Simulation summary

PBEsol gives the hexagonal NbCu₂(112̄0) surface in P6/mmm (10.6 Å thick film) a work function of 4.88 eV.